Task: estimate the DFT (PBE) result for a tetragonal YBa2Cu3O6(101) slab (7.4 Å thick layer).
Answer: calculated band gap 0.00 eV
In experiments on bulk YBa2Cu3O6 (P4/mmm), the optical gap is 1.5 eV (single crystal, 300 K, approximate absorption edge, reflectance-derived optical conductivity).

Task: estimate the HSE06 hybrid DFT result for a (11-20) film of In2SbBi (roughly 7 Å in thickness, a {110} face of the cubic parent, outermost bismuth substituted with arsenic).
Answer: ionization potential 5.01 eV

Q: What does MACE-MPA-0 (machine-learned potential) give for a Cu2MnSn(100) slab (Ama2, No. 40) (8.5 Å thick layer) (remark: not the ground state)?
A: The surface energy is 0.90 J/m².

Q: What does DFT-LDA give for a TiCrN2(110) slab (P4/mmm, No. 123) (8.3 Å thick layer)?
A: The net moment is 0.57 μB per atom.

Task: estimate the HSE06 hybrid DFT result for the neutral Mg vacancy (VMg) in Sr2MgReO6 (Fm-3m, No. 225) (40-site supercell) (remark: doubtful).
Answer: net spin moment of the cell 2 μB and largest spin moment on one atom 0.261 μB

Q: What does DFT (PBE) give for CoAuC2Se2 (Pc)?
A: The shortest distance between two atoms is 1.952 Å.

Q: What does DFT-LDA give for the neutral Ga vacancy (VGa) in ordered Ga0.25Al0.75N (C222, No. 21) (biaxially strained by -2.4% in the (110) plane ({100} in cubic notation), cell of 32 atoms)?
A: The net spin moment of the cell is 3 μB and the largest spin moment on one atom is 0.239 μB.

Task: estimate the DFT-LDA result for a (001)-oriented surface of low cristobalite (SiO2) (15.5 Å thick layer).
Answer: ionization potential 8.15 eV
Experiment gives SiO2 (amorphous) an ionisation energy of 9.4 eV.

Q: What does DFT (PBEsol) give for a P-on-N substitution (PN) (next to 1 Hf, 3 Nb and 2 Ta) in HfTaNb4N6 (Pm, No. 6) (1/12 substitution)?
A: The substitution energy is 3.51 eV.

Task: estimate the revPBE+D3 result for a Sn-on-Sb substitution (SnSb) in AlSb (F-43m, No. 216) (1/16 substitution).
Answer: calculated widest gap near the Fermi level 1.167 eV and calculated gap between filled and empty levels 0.000 eV
Experiment gives undoped AlSb (F-43m) a band gap of 1.6 eV (300 K).

Task: estimate the DFT (PBE) result for TaVTi2O8 (Immm, No. 71).
Answer: mean distance from V to its 6 nearest neighbours 2.004 Å

Q: What does vdW-DF-cx give for In2AlGaP3As (Cm) (remark: doubtful: it includes the strain energy of another functional's geometry)?
A: The energy of mixing from In2Ga2P3As and In2Al2P3As in the Cm structure is 2.315 meV/atom.

Task: estimate the optB86b-vdW result for a Ti2PtPdSi2(100) slab (Pmn2_1, No. 31) (5.7 Å thick layer) (remark: doubtful: it includes the strain energy of another functional's geometry).
Answer: surface energy 2.51 J/m²

Q: What does DFT-LDA give for the neutral B vacancy (VB) in W2B (I4/mcm, No. 140) (24-site supercell)?
A: The density of states within about 0.4 eV of the Fermi level is 0.551 states/eV per atom.

Q: What does rigid-ion Morse (force field) give for Ba2TiSnO6 (P4mm, No. 99) (remark: doubtful)?
A: The energy of mixing from BaTiO3 and BaSnO3 in the R3m structure is -2.093 meV/atom.

Task: estimate the DFT (PBEsol) result for the (10-10) surface of hcp Y (P63/mmc) (18.7 Å film).
Answer: calculated band gap 0.00 eV
In the lab, bulk Y (α, P63/mmc) shows a band gap of 0 eV (a metal, no gap).